Formula; Space group; Case; Method; Remark; Result
orthorhombic SnSr3As4; Pnma; Se substituting for As (SeAs), Wyckoff position 4c at (0.18, 0.25, 0.79), growth conditions giving the defect its lowest formation energy; r²SCAN+rVV10 with HSE06 band edges; further charges may be stable; formation energy E_f of the defect with charge +1 for a Fermi level at the top of the valence band 0.37 eV
tetragonal GaInCu2Te4 (001); I-4; top layer a half layer of CuIn, then 2 Te; r²SCAN+rVV10; -; "γ_avg 0.67 J m-2; lowest empty surface level below the bottom of the conduction band 0.36 eV; tensile surface stress averaged over both faces and all in-plane directions 1.1 N/m"
Ba2GeAs2; P21/c; interstitial H, in the growth that favours it most; r²SCAN+rVV10 with HSE06 band edges; -; "formation energy E_f of the defect with charge +1 for a Fermi level at the top of the valence band 0.91 eV; formation energy E_f of the defect with charge 0 for a Fermi level at the top of the valence band 1.29 eV; formation energy E_f of the defect with charge -1 for a Fermi level at the top of the valence band 1.84 eV"
ZnInGaO4; R3m; Ce on Ga's site; r²SCAN with HSE06 band edges; further charges may be stable; "number of unpaired electrons in the +1 charge state 0.00; number of unpaired electrons in the 0 charge state 1"
tetragonal MnSrGe (001); P4/nmm; top layer Sr, then Ge, from the bulk band edges; r2SCAN; -; electron affinity 1.92 eV
beta-gallium oxide; C2/m; B substituting for Ga (BGa), Wyckoff site 4i, x = 0.09, y = 0, z = 0.29; r²SCAN with HSE06 band edges; -; "donor level (+/0) above E_v 1.11 eV; donor level (+/0) below E_c 3.07 eV"
monoclinic V4FeMnO12 (010); C2; top layer 2 O, then FeV2, from the bulk band edges; r²SCAN+U; -; electron affinity 5.70 eV
Ba3OS2; P-3m1; (10-13) surface, ending in half a plane of O over Ba, from the bulk band edges; r²SCAN+rVV10; -; electron affinity 1.63 eV